Simulation summary

CsBeBN2 (space group Cc); r2SCAN+rVV10; net moment: 0.00 μB/atom
KCaBi intermetallic (space group Pnma); r²SCAN; net moment: 0.00 μB/atom
beryllium telluride (space group P4_2/mnm); HSE; net moment: 0.00 μB/atom
strontium gallium carbide SrGaC3 (space group P6/mmm); r²SCAN; net moment: 0.00 μB/atom
LaThB2C2 (space group C2/m); r²SCAN; net moment: 0.00 μB/atom
palladium tantalum vanadium sulfide PdTaVS6 (space group Cm); r2SCAN+rVV10 (remark: the magnetic order is undecided); net moment: 0.01 μB/atom
Th5Sn4 intermetallic (space group P6_3/mcm); GGA-PBE; net moment: 0.00 μB/atom
caesium hexafluoronickelate(IV) (space group Fm-3m); r2SCAN+U; net moment: 0.00 μB/atom
CaSi2B2O8 (space group P2_1/c); r²SCAN; net moment: 0.00 μB/atom
samarium platinum silicide SmPtSi3 (space group I4mm); r²SCAN (remark: 4f moments left out); net moment: 0.00 μB/atom
cesium scandium oxide CsScO2 (space group R-3m); r²SCAN; net moment: 0.00 μB/atom
LaI2 (space group I4/mmm); r2SCAN+rVV10; net moment: 0.00 μB/atom
zirconium tin sulfide Zr2Sn2S7 (space group R-3m); r2SCAN+rVV10; net moment: 0.00 μB/atom
lanthanum thorium telluride La2ThTe3 (space group I4/mmm); r2SCAN+rVV10; net moment: 0.00 μB/atom
TiTeSe (space group C2/m); r2SCAN+D4; net moment: 0.00 μB/atom
YRuSi (space group P4/nmm); r²SCAN; net moment: 0.00 μB/atom